DFT results

| compound | theory | result |
|---|---|---|
| CH3NC(CH3)NCH2(ads) on Ni(111) | rev-vdW-DF2 | smallest bond length between C of the adsorbate and Ni of the surface 1.95 Å; smallest bond length between N of the adsorbate and Ni of the surface 1.93 Å; r_max(C–N), adsorbate-internal bonds 1.46 Å; adsorbate C–C bond length 1.50 Å |
| CH3CH2CHC/NiAl(110) with mixed Al/Ni termination | rev-vdW-DF2 | smallest bond length between C of the adsorbate and Ni of the surface 1.91 Å; smallest bond length between C of the adsorbate and Al of the surface 2.15 Å; length of the longest C-C bond within the adsorbed species 1.53 Å |